r2SCAN predicts that Cr₃MnIr₁₂ (P4/mmm) has a shortest Cr–Ir bond length of 2.65 Å, a shortest Ir–Ir bond length of 2.68 Å and a shortest Mn–Ir bond length of 2.69 Å.
r2SCAN predicts that Cs₂Al₂Si₃O₁₀ (Fdd2) has a shortest Si–O bond length of 1.61 Å, a shortest Al–O bond length of 1.74 Å and a shortest Cs–O bond length of 3.10 Å.
r2SCAN gives Zr₃IrAu₂Al₃ (P6̄2m) a shortest Ir–Al bond length of 2.62 Å, a shortest Au–Al bond length of 2.63 Å and a shortest Zr–Ir bond length of 2.75 Å.
r2SCAN+rVV10 gives Rb₂SnTeS₂ (C2/m) a shortest Sn–S bond length of 2.34 Å, a shortest Sn–Te bond length of 2.68 Å and a shortest Rb–S bond length of 3.20 Å.
r2SCAN gives Rb2K6Au2O (P-31m) a shortest K–O bond length of 2.61 Å, a shortest K–Au bond length of 3.43 Å and a shortest Rb–Au bond length of 4.19 Å.
r2SCAN gives Ta2VPt3 (Pmma) a shortest Ta–Pt bond length of 2.78 Å and a shortest V–Pt bond length of 2.78 Å.
r2SCAN+rVV10 predicts that C30H30N2O16Y2 (P-1) has a shortest H–O bond length of 0.98 Å, a shortest H–C bond length of 1.08 Å, a shortest C–O bond length of 1.25 Å, a shortest N–C bond length of 1.33 Å, a shortest C–C bond length of 1.38 Å and a shortest Y–O bond length of 2.32 Å.
r2SCAN gives Zr₄Ru₅Sn (P4/mmm) a shortest Ru–Sn bond length of 2.79 Å and a shortest Zr–Ru bond length of 2.80 Å.
r2SCAN predicts that Mg₂AgAu (Fm3̄m) has a shortest Mg–Ag bond length of 2.84 Å and a shortest Mg–Au bond length of 2.84 Å.
r2SCAN predicts that MnPt₅Sn (P4/mmm) has a shortest Pt–Sn bond length of 2.72 Å and a shortest Mn–Pt bond length of 2.77 Å.
r2SCAN gives ZnIn₇ (Fm3̄m) a shortest In–In bond length of 3.28 Å and a shortest Zn–In bond length of 3.28 Å.
r2SCAN+rVV10 gives Cs₂Bi₂SnS₆ (C2/m) a shortest Sn–S bond length of 2.58 Å, a shortest Bi–S bond length of 2.82 Å and a shortest Cs–S bond length of 3.45 Å.
r2SCAN gives lithium aluminum sulfate (C2/m) a shortest S–O bond length of 1.43 Å, a shortest Al–O bond length of 1.84 Å and a shortest Li–O bond length of 1.95 Å.
r2SCAN+rVV10 gives BaBiAlSe4 (P21/m) a shortest Al–Se bond length of 2.35 Å, a shortest Bi–Se bond length of 2.81 Å and a shortest Ba–Se bond length of 3.15 Å.
r2SCAN predicts that VCr₅Ga₂ (P4̄m2) has a shortest Cr–Cr bond length of 2.28 Å, a shortest V–Cr bond length of 2.29 Å and a shortest Cr–Ga bond length of 2.56 Å.
r2SCAN+U predicts that CsW(PO₄)₂ (C2/m) has a shortest P–O bond length of 1.48 Å, a shortest W–O bond length of 1.95 Å and a shortest Cs–O bond length of 3.13 Å.
r2SCAN predicts that CsCoC₄O₄ (I4̄) has a shortest C–O bond length of 1.16 Å, a shortest Co–C bond length of 1.74 Å and a shortest Cs–O bond length of 3.16 Å.
r2SCAN+rVV10 predicts that Rb₂CeCu₂Se₄ (C2/m) has a shortest Cu–Se bond length of 2.43 Å, a shortest Ce–Se bond length of 2.85 Å and a shortest Rb–Se bond length of 3.39 Å.
r2SCAN gives Sr₂InGa₂ (C2/m) a shortest Ga–Ga bond length of 2.65 Å, a shortest In–Ga bond length of 2.84 Å and a shortest Sr–Ga bond length of 3.30 Å.
r2SCAN gives SmRuSi (P4/nmm) a shortest Ru–Si bond length of 2.43 Å and a shortest Sm–Ru bond length of 3.01 Å.
r2SCAN predicts that LaNiRh₂Ga₄ (R3̄m) has a shortest Ni–Ga bond length of 2.49 Å, a shortest Rh–Ga bond length of 2.52 Å and a shortest La–Ga bond length of 3.12 Å.
r2SCAN gives La2Pt6AlGe (C2/m) a shortest Pt–Ge bond length of 2.46 Å, a shortest Pt–Al bond length of 2.51 Å and a shortest La–Pt bond length of 3.13 Å.
r2SCAN predicts that Cr₂Pd₆Pt (Fmmm) has a shortest Cr–Pd bond length of 2.69 Å and a shortest Pd–Pt bond length of 2.72 Å.
r2SCAN predicts that CuAl (P6/mmm) has a shortest Cu–Al bond length of 2.49 Å and a shortest Cu–Cu bond length of 2.49 Å.